| crystal | space group | theory | remark | formation energy [eV per atom] |
|---|---|---|---|---|
| Nb1 P2 Ta1 | Imm2, no. 44 | PBEsol | - | -1.07 |
| C1 Si12 Sn3 | I-4m2, no. 119 | r²SCAN | - | 0.28 |
| Hf1 O8 Ta1 Zr2 | I-42m, no. 121 | PBEsol | - | -3.28 |
| Ge1 Sb2 Se1 Te3 | R3m, no. 160 | LDA | doubtful: it includes the strain energy of another functional's geometry | -0.10 |